Simulation summary

Formula; Space group; Case; Functional; Remark; Result
In-Ga-O in the amorphous phase (In:Ga at. ratio 1:5); -; "Ga atom (neighbours O at 1.82, 1.82, 1.84 and 1.89 Å; nearest metal Ga at 3.15 Å), pristine structure from quench run 6"; LAK ΔSCF on r2SCAN geometries; "not checked against measurements; a learned potential made the glass"; Ga 2p XPS binding energy shift vs. the mean over Ga atoms in the defect-free film 0.12 eV
pristine Rh(111); -; "surface Rh atom (bonded to 9 Rh, and to N of the adsorbate; 0.1 Å above the adsorbate-free surface's top heavy atom; one of 2 alike) beside the adsorbed product of the step SiMe3(NMe2) → SiMe3* + NMe2*, at a coverage of 1.01/nm²"; r2SCAN on r2SCAN+rVV10 geometries; the product may have lower forms; "Bader effective charge of rhodium in the ground state 0.11 e; Bader charge on core-ionised Rh, counting the hole's positive charge -0.01 e"
zinc blende SiGe; -; B dopant on a Si site complexed with F in an interstitial position, an ordered alloy, charge -1, spin 1/2, about C3v symmetry, nucleus: Si with 4 Ge at 2.40 to 2.41 Å, 5.97 Å from the atom with the most spin, mean of 6 alike; PBEsol on HSE06 geometries; "this charge is never the stable one; probably depends on the cell's size; the isotropic part lacks core polarization"; "²⁹Si a_iso -10.9 MHz; ²⁹Si anisotropic HFCC A_aniso (A∥ = A_iso + 2A_aniso) -0.45 MHz"
SiO2 on Si0.5Ge0.5(001) strained to Si; -; Si dangling bond (backed by two Si and one Ge, a model of the Pb1 centre) near the interface, 1.0 Å into the Si0.5Ge0.5 from interface 1, total charge 0, reaction: Si• + H2O → Si-OH + H; HISS; "one path at one site in one model; the bonds that change differ from those named; the released atom ends up bonded, not free; an end point may not be fully relaxed; not checked against measurements"; Ea (forward) 1.91 eV
reaction Hf(CH3)2Cp2(g) + 2 SiH2I2(g) → HfSi(s) + 2 CpH(g) + SiI4(g) + 1/2 C2H4(g) + H2(g) + CH4(g); -; -; RPBE//rev-vdW-DF2; this method missed its lab check, putting depositions too far uphill; "electronic energy change of the reaction, ΔE 0.10 eV; Gibbs free energy of reaction at 200 °C and 1 bar partial pressure of each gas -1.28 eV; Gibbs free energy of reaction at 300 °C and 1 bar partial pressure of each gas -1.58 eV; Gibbs free energy of reaction at 400 °C and 1 bar partial pressure of each gas -1.86 eV"
InGaZnO4; P2/m; N on O's site next to a vacancy of In, Ga and Zn ordered in rows, charge -1, spin 1/2, on the In site with 6 O at a mean 2.19 Å and the O site with 1 Ga and 3 In at a mean 2.15 Å, about C1 symmetry, nucleus: O with 2 Ga at 1.88 to 1.95 Å and 2 Zn at 2.00 to 2.25 Å, 2.72 Å from the atom with the most spin; r2SCAN on HSE06 geometries; "this charge is never the stable one; in a test radical the isotropic part was over 25% off the all-electron value"; "isotropic ¹⁷O hyperfine constant A_iso -16.7 MHz; ¹⁷O dipolar hyperfine coupling T (A∥ = a_iso + 2T) -5.14 MHz"
pristine Ir(111); -; ordered monolayer of the phosphonic acid C6H6F9O3P (R-PO(OH)2 → RPO3H* + ½ H2, R = 1H,1H,2H,2H-perfluorohexyl), 3.14 molecules/nm², 2 per cell; rev-vdW-DF2; not checked against measurements; work function of the bare surface 5.79 eV
gaseous Mg(NH2)(NHtBu); -; name: amido(tert-butylamido)magnesium; ωB97M-V without VV10//ωB97X-D3(BJ); not checked against measurements; static electronic polarizability (αxx + αyy + αzz)/3 14.0 Å^3
RhAl; Pm-3m; K on Al's site, rich limits set by the pure elements or spontaneous vacancies, ignoring other compounds; DFT (r2SCAN); not checked against measurements; "dissolution energy of K from bulk K (Rh-rich) 3.58 eV; dissolution energy of K from bulk K (Al-rich) 5.36 eV"
amorphous multicomponent oxide with In, Ga and Zn cations in a mole ratio of 2:1:3; -; "Zn atom (bonded to 3 O; to 4 O without the defect; 1.67 Å from the defect) at an O vacancy holding one H (charge -1; as H on metal; the missing O was bonded to 2 In and 2 Zn; nearest metals Zn at 1.7 Å, In at 1.8 Å, Zn at 2.0 Å, In at 2.4 Å and In at 3.5 Å)"; DFT (r2SCAN); "not checked against measurements; a learned potential made the glass; it may ionize in a larger cell; metals trap two of the electrons, and in HSE06 such forms are almost never as stable as charge +1; without the cell's charged background, about 0.2 eV higher per unit of positive charge; with the core hole its sign may differ"; "initial-state Zn 1s core-level binding energy shift relative to the Zn average in the defect-free film 0.65 eV; initial-state chemical shift of the Zn 1s XPS binding energy from the same atom's defect-free value 0.52 eV"
amorphous multicomponent oxide with In, Ga and Zn cations in a mole ratio of 1:2:1; -; Ga atom (bonded to 4 O at 1.82 to 1.89 Å) (the 3rd highest in coupling of 3 such), pristine structure from quench run 6; HSE06 on r2SCAN geometries; "such values missed their lab check; a learned potential made the glass"; ⁷¹Ga quadrupolar coupling constant C_Q -16.0 MHz
NbBr5* on NbSi2(10-12) (Si-terminated) with 6.5 Br per nm² pre-adsorbed; -; cell cross-section 1.53 nm^2; rev-vdW-DF2; the surface itself rearranges; d_max(Nb-Br) within the adsorbate 2.50 Å
tetragonal perovskite lead titanate; -; Cr dopant on a Pb site; DD-RSH-CAM; this charge state isn't settled; "r_min(Cr–O), charge state q = -2 1.97 Å; Cr dopant offset from the lattice site at q = -2 1.13 Å"
gaseous SiH4; -; name: silane; G0W0@ωB97X-D3(BJ)//ωB97X-D3(BJ); -; "binding energy of occupied level 1, counted from the highest, with levels of like energy grouped 12.9 eV; binding energy of occupied level 2, counted from the highest, with levels of like energy grouped 18.6 eV"
hydroxylated hexagonal La2O3(0001) at a coverage of 10.0 OH per nm²; -; reaction O-H* + ZrCp(NMe2)3 → O-Zr(C5H5)(NMe2)2* + HNMe2 (first ligand exchange), periodic surface cell, 1.20 nm²; rev-vdW-DF2//r2SCAN+rVV10; "r2SCAN+rVV10 missed its lab check on barriers; the path ends above the lowest product, and the step's own rise may be far lower"; effective energy barrier including the desorption step (largest climb from any state to any later state) 0.44 eV
cubic tantalum nitride; Fm-3m; freestanding (111) thin film (t = 1.91 nm), conduction along [1-21] at 300 K, 15 layers of atoms, each face ending in tantalum; PBEsol + non-self-consistent spin-orbit coupling on rescaled r2SCAN geometries; not checked against measurements; "ballistic conductance per width G/W at -0.2 eV relative to the Fermi level 19.7 G₀/nm; ballistic conductance per width G/W at -0.1 eV relative to the Fermi level 20.6 G₀/nm; ballistic conductance per width G/W at +0.1 eV relative to the Fermi level 22.7 G₀/nm; ballistic conductance per width G/W at +0.2 eV relative to the Fermi level 22.5 G₀/nm"